{"formula": "sodium rhenate(VII)", "sg": "Cmcm, no. 63", "xc": "PBE", "mean atomic volume [Å³/atom]": 18.0}
{"formula": "CeFe6Pd9", "sg": "R-3m, no. 166", "xc": "r2SCAN", "net spin moment [μ_B/atom]": 1.30}
{"formula": "Li2GeTcO5", "sg": "P4/nmm, no. 129", "xc": "r2SCAN+rVV10", "largest atomic magnetic moment [μB]": 1.48, "μ_0M_s [T]": 0.00, "energy advantage of parallel spin alignment over the best alternative arrangement [meV per magnetic atom]": -194}
{"formula": "Cr2OF3", "sg": "C2, no. 5", "xc": "r2SCAN+U", "largest atomic magnetic moment [μB]": 2.99, "μ_0M_s [T]": 0.00, "energy advantage of parallel spin alignment over the best alternative arrangement [meV per magnetic atom]": -14}
{"formula": "Cs2HgMnCl6", "sg": "P4/mbm, no. 127", "xc": "r2SCAN", "crystal density [g/cm^3]": 4.15, "energy above the convex hull of competing phases [meV atom⁻¹]": 11, "cohesive energy [eV atom⁻¹]": 2.98}
{"formula": "AgHgAuS2", "sg": "P2_1, no. 4", "case": "NM calculation", "xc": "r2SCAN", "formation enthalpy [eV atom⁻¹]": -0.15}
{"formula": "Na2H2F3(HF2)", "sg": "P2, no. 3", "xc": "HSE06", "mean atomic volume [Å³/atom]": 11.8}
{"formula": "LuBN2", "sg": "I-42d, no. 122", "xc": "HSE06", "calculated Eg (direct) [eV]": 2.91}